DFT results

Formula	Symmetry	Case	Method	Remark	Result
anatase TiO2(001) hydroxylated to 4.7 terminal OH groups/nm²	-	O atom (bonded to H and C; donating an H bond to O) of intact adsorbed EtCOOH, θ = 0.78 nm⁻²	HSE06 ΔSCF on r2SCAN+rVV10 geometries	not checked against measurements; the real surface's full reconstruction is left out	core-level O 1s binding-energy shift (relative to O bonded to H and C in gaseous EtCOOH) -1.50 eV
HfZrO4	#7	fluorine-fluorine pair (F_O–F_O), polar orthorhombic phase, Hf and Zr in alternate (001) planes, charge +1, spin 1/2, on the O site with 1 Hf and 2 Zr at a mean 2.11 Å and the O site with 2 Hf and 1 Zr at a mean 2.11 Å, about C1 symmetry, nucleus: F with 2 Hf at 2.14 to 2.28 Å and 1 Zr at 2.33 Å, part of the defect, 2.33 Å from the atom with the most spin	r2SCAN on HSE06 geometries	this charge is never the stable one	spin density integrated over the atom's Voronoi cell 0.009 electrons